A neutral O monovacancy (VO) (site 2 of 4) in HfGe3O8 in P2/m, monoclinic (48-atom cell, from the pure elements) was studied in rev-vdW-DF2 (remark: doubtful: it includes the strain energy of another functional's geometry), where its formation energy equals 4.82 eV.
the BaYNO(110) surface in Pca2_1, orthorhombic (10.9 Å film) was studied in HSE06, where its theoretical smallest direct gap equals 1.777 eV.
Mo incorporated on the Si sublattice (MoSi) in cubic perovskite strontium metasilicate (1 in 8) was studied in HSE06 (remark: doubtful: the run may have ended in a false, metastable or unconverged electronic or spin state), where its theoretical gap between filled and empty levels equals 1.647 eV.
IrCo2Pt in P4/nmm, tetragonal was studied in PBEsol, where its formation energy equals 0.05 eV per atom.
A two-dimensional (2D) nanosheet of HfTaSnSe6 in Cm, monoclinic (2 layers) was studied in r2SCAN+D3(BJ)-ATM+SOC, where its density of states within about 0.2 eV of the Fermi level equals 0.236 states/eV per atom.
the Pt2ZnGa2(100) surface in P4/mbm, tetragonal (10.4 Å film) was studied in PBEsol, where its surface energy equals 1.63 J/m².
Within PBEsol, GaPbIO6 in P312, trigonal is found to have a formation energy of -1.08 eV per atom.
Within r²SCAN, Ge substituting for Ni in L10 NiFe in P4/mmm (6.25% Ge) is found to have a density of states within about 0.4 eV of the Fermi level of 0.588 states/eV per atom, a spin polarisation near the Fermi level of -51.26 %, a net spin moment of the cell of 54.84 μB and a largest spin moment on one atom of 2.945 μB.
ZrIrSi in Pnma was studied in MACE-MPA-0 (machine-learned potential), where its volume equals 16.4 Å³ per atom.
Within HSE06, a neutral S vacancy (site 1 of 8) in a sheet of HfZr2TiS8 (36-atom cell, from the pure elements) (remark: doubtful: it includes the strain energy of another functional's geometry) is found to have a formation energy of 3.34 eV.
Within BEEF-vdW, P incorporated on the Se sublattice (PSe) (site 2 of 3) in ordered PtSe1.2Te0.8 in P-1, triclinic (1 in 12) (remark: doubtful: it includes the strain energy of another functional's geometry) is found to have a substitution energy of 0.33 eV.
The (11-20) surface of Ga3Al2P4Sb in R3m (3.9 Å film) was studied in HISS, where its electron affinity equals 3.49 eV.
Within r2SCAN+rVV10, a neutral H interstitial defect (H_i) in Ba2HgAsBi in Cc, monoclinic (30-atom cell, from the pure elements) is found to have a formation energy of 0.68 eV.
The (11-20) surface of Pt2PdGe4 in R-3m (6.0 Å film) was studied in MS-PBEl, where its work function equals 4.59 eV.
the Y3Rh2In(110) surface in P4/mmm, tetragonal (7.2 Å film) was studied in HSE06 (remark: doubtful: it includes the strain energy of another functional's geometry), where its surface energy equals 1.18 J/m².
RbNaSe in P4/nmm was studied in PET-OMAD-S (machine-learned potential) (remark: without LO-TO splitting), where its highest zone-center phonon equals 195 cm⁻¹.
RbKNaSb in P-3m1 was studied in r²SCAN, where its hole mass (harmonic mean over directions) equals 0.778 m_e.
Within r²SCAN, a film with its surfaces parallel to the (110) planes of FeCoZn (about 10 Å thick, with Ni for the outermost Co) is found to have a magnetic moment of 1.32 μB per atom.
Within LDA, a two-dimensional (2D) nanosheet of WMo2O8 in P-3m1, trigonal (2 layers) is found to have a cleavage energy of 0.57 J/m².
Within PBEsol, Se incorporated on the P sublattice (SeP) (4-fold site) in SrRh4P3 in P4/mmm, tetragonal (1 in 12) is found to have a substitution energy of 0.75 eV.
La3IrO7 in Cmcm, orthorhombic was studied in HSE06 (remark: doubtful), where its theoretical band gap equals 0.94 eV.
Sc3Rh2Pt in P4/mmm, tetragonal was studied in LAK, where its density of states within about 0.4 eV of the Fermi level equals 0.439 states/eV per atom.
Ni incorporated on the Ge sublattice (NiGe) in thortveitite-type scandium pyrogermanate (1 in 8) was studied in PBEsol, where its theoretical gap between filled and empty levels equals 0.056 eV.
Sn incorporated on the In sublattice (SnIn) in Au2Zn2In in I4/mmm, tetragonal (1 in 5) was studied in HSE06, where its density of states within about 0.4 eV of the Fermi level equals 0.267 states/eV per atom.